zinc-doped wurtzite BeO (33.3% of cation sites), zero stress, one Be32Zn16O48 special quasirandom structure (SQS), single-domain by r²SCAN+rVV10 (remark: not checked against measurements) => piezoelectric tensor element e33 0.68 C/m2, piezoelectric tensor element e31 -0.39 C/m2, piezoelectric tensor element e15 -0.25 C/m2, effective thin-film piezoelectric coefficient e31,f -0.61 C/m2
elemental silicon (Si), C_{i}-C_{Si}, charge 0, spin 1, about D2d symmetry, nucleus: Si with 4 Si at 2.35 to 2.36 Å, 9.24 Å from the atom with the most spin, mean of 8 alike by r²SCAN on HSE06 geometries => N↑ − N↓ in the atom's Voronoi cell 0.004 electrons
InGaZnO4 in a low-density amorphous state at 5.53 g/cm³, O atom (bonded to 4 In at 2.09 to 2.21 Å), quenched sample no. 7, free of defects by HSE06 on r²SCAN geometries (remark: such values missed their lab check; a learned potential made the glass) => C_Q(¹⁷O) -1.68 MHz
tungsten silicide (WSi2) (I4/mmm), randomly distributed C interstitials, 3.2 defects per 100 lattice sites by DFT-PBEsol (remark: the interstitials may not be on their most stable site) => typical nearest-neighbor distance d(C–C) 4.01 Å, typical distance d(C–W) to the closest W atom 2.04 Å, typical distance d(C–Si) to the closest Si atom 1.84 Å, typical nearest-neighbor distance d(W–W) 3.18 Å, typical distance d(W–Si) to the closest Si atom 2.58 Å, typical nearest-neighbor distance d(Si–Si) 2.59 Å